Computed values

formula & symmetry & method & formation energy [eV/atom] \\
\hline
barium palladium zirconium oxide Ba2PdZrO6 & No. 225 & r2SCAN & -2.62 \\
thallium gallium telluride TlGaTe2 & No. 140 & r2SCAN+rVV10 & -0.44 \\